First-principles data

Formula & Case & Method & Remark & Result \\
\hline
reaction Ru(cod)(CO)3* → Ru(cyclo[CCH2CH2CHCHCH2CH2CH])(CO)3* + H* on Ru(0001) precovered with 1.3 cod per nm² & 1.59 nm² cell, cod: 1,5-cyclooctadiene & r2SCAN+rVV10//rev-vdW-DF2 & the same calculation in rev-vdW-DF2 missed its lab check on clean surfaces' barriers; only an estimate, as no saddle converged & transition-state energy relative to the gas-phase reactant -4.15 eV; ΔΔE_TS (covered − clean, each vs. gas phase) 0.28 eV \\
the reaction HCOOH* → COOH* + H* on Mo(110) precovered with 1.1 PhMe per nm² & 1.75 nm² cell & optB88-vdW//rev-vdW-DF2 & the same calculation in rev-vdW-DF2 missed its lab check on clean surfaces' barriers; the barrier may be too high, as the path starts above the reactants' lowest state; any barrier to entering the layer is left out & transition-state energy relative to the gas-phase reactant -1.28 eV \\
dissociation of RhH(CO)$_4$* into RhH(CO)$_3$* and CO* on the Rh(111) surface precovered with CO at 7.9 nm⁻² & supercell area of 1.01 nm² & RPBE//rev-vdW-DF2 & the saddle has no imaginary mode on a rigid slab; the top lies below the separated reactants or products & transition-state energy relative to the gas-phase reactant 0.00 eV; ΔΔE_TS (covered − clean, each vs. gas phase) 1.78 eV \\